Computed values

monoclinic SrYbF5 in C2/c by DFT-r2SCAN -> field gradient Vzz (Sr) 3.98 ×10²¹ V/m², field gradient's asymmetry (Sr) 0.35, quadrupole coupling size (Sr) 29.4 MHz, highest NQR line (Sr) 4.85 MHz
orthorhombic AgMnIn2Te4 in Fmm2 by r2SCAN+rVV10 -> log moment slope with log volume 0.01, hydrostatic bulk modulus 28.4 GPa